Computed values

Q: What does r2SCAN+rVV10 with HSE06 band edges give for a GeS(001) (Pnma)/HfO₂(110) (Pca2₁) heterostructure, fit 2?
A: The valence-band edge of GeS above that of HfO₂ is 2.88 eV and the conduction-band edge of GeS above that of HfO₂ is -1.48 eV.

Q: What does r2SCAN+rVV10 with HSE06 band edges give for a MgO(100) (Fm-3m)/PbTe(100) (Fm-3m) heterostructure?
A: The valence-band edge of MgO above that of PbTe is -1.92 eV and the conduction-band edge of MgO above that of PbTe is 4.38 eV.

Task: estimate the r2SCAN+rVV10 with HSE06 band edges result for a ZrS₃(001) (P2₁/m)/LiOH(001) (P4/nmm) heterostructure.
Answer: valence-band edge of ZrS₃ above that of LiOH -0.226 eV and conduction-band edge of ZrS₃ above that of LiOH -4.45 eV

Q: What does r2SCAN+rVV10 with HSE06 band edges give for Fm-3m BaO(100) on P42/mmc PtS(110)?
A: The valence-band edge of BaO above that of PtS is -0.464 eV and the conduction-band edge of BaO above that of PtS is 1.20 eV.

Q: What does r2SCAN+rVV10 with HSE06 band edges give for a La₂O₃(01-11) (P-3m1)/LaOS(110) (Cmce) heterostructure?
A: The valence-band edge of La₂O₃ above that of LaOS is -2.05 eV and the conduction-band edge of La₂O₃ above that of LaOS is 0.706 eV.

Q: What does r2SCAN+rVV10 with HSE06 band edges give for a HfSiO₄(110) (I4₁/amd)/YTaO₄(010) (P2/c) heterostructure?
A: The valence-band edge of HfSiO₄ above that of YTaO₄ is -0.394 eV and the conduction-band edge of HfSiO₄ above that of YTaO₄ is 1.26 eV.

Task: estimate the r2SCAN+rVV10 with HSE06 band edges result for Fm-3m NdN(100) on Pm-3m BaSnO3(100) (remark: 4f levels left out).
Answer: valence-band edge of NdN above that of BaSnO₃ 2.06 eV and conduction-band edge of NdN above that of BaSnO₃ -0.0262 eV

Task: estimate the r2SCAN+rVV10 with HSE06 band edges result for a Sr₂GeSe₄(100) (Ama2)/CuGaS₂(110) (I-42d) heterostructure.
Answer: valence-band edge of Sr₂GeSe₄ above that of CuGaS₂ -0.618 eV and conduction-band edge of Sr₂GeSe₄ above that of CuGaS₂ -0.168 eV

Task: estimate the r2SCAN+rVV10 with HSE06 band edges result for a LaAsTe(001) (Pnma)/NaCl(110) (Fm-3m) heterostructure.
Answer: valence-band edge of LaAsTe above that of NaCl 4.20 eV and conduction-band edge of LaAsTe above that of NaCl -2.03 eV

Task: estimate the r2SCAN+rVV10 with HSE06 band edges result for a LiBr(100) (Fm-3m)/GaAs(110) (F-43m) heterostructure.
Answer: valence-band edge of LiBr above that of GaAs -2.70 eV and conduction-band edge of LiBr above that of GaAs 2.13 eV

Q: What does r2SCAN+rVV10 with HSE06 band edges give for Fd-3m Ag2MoO4(110) on C2/c Y2GeO5(20-1)?
A: The valence-band edge of Ag₂MoO₄ above that of Y₂GeO₅ is 0.777 eV and the conduction-band edge of Ag₂MoO₄ above that of Y₂GeO₅ is -1.59 eV.

Task: estimate the r2SCAN+rVV10 with HSE06 band edges result for Pmc21 AlGaN2(100) [wurtzite (11-20)] on Pnma BeAl2O4(101).
Answer: valence-band edge of AlGaN₂ above that of BeAl₂O₄ 2.26 eV and conduction-band edge of AlGaN₂ above that of BeAl₂O₄ -1.75 eV